First-principles data

DD-r²SCAN gives Ti on Si's site next to interstitial N in 4H-SiC in P63mc (in its lowest form at each charge) (remark: not checked against measurements) a V$_{rel}$ (q = -1, E$_F$ = VBM) of 16.8 Å3, a relaxation volume for q = -1, E$_F$ at the CBM of 16.3 Å3, a gradient of formation energy against tensile biaxial strain, (001) plane, charge -1, p-type limit (E$_F$ at VBM) of -252 meV/%, a dE_f/dε for uniaxial stress ∥ [100] (ε > 0 in tension, q = -1, E$_F$ = E$_{VBM}$, min. over orientations) of -127 meV/% and a maximum strain derivative of the defect formation energy over orientations, uniaxial tension along [100], charge state -1, Fermi level at the VBM of -47 meV/%.
HSEsol gives a Nb-for-Ga substitution in hexagonal gallium nitride (charge-state-specific ground-state geometry) (remark: not checked against measurements) a V$_{rel}$ (q = +1, E$_F$ = VBM) of 5.8 Å3, a relaxation volume for q = +1, E$_F$ at the CBM of 11.6 Å3, a gradient of formation energy against tensile biaxial strain, (001) plane, charge +1, p-type limit (E$_F$ at VBM) of -190 meV/%, a dE_f/dε for uniaxial stress ∥ [100] (ε > 0 in tension, q = +1, E$_F$ = E$_{VBM}$, min. over orientations) of -68 meV/% and a maximum strain derivative of the defect formation energy over orientations, uniaxial tension along [100], charge state +1, Fermi level at the VBM of -55 meV/%.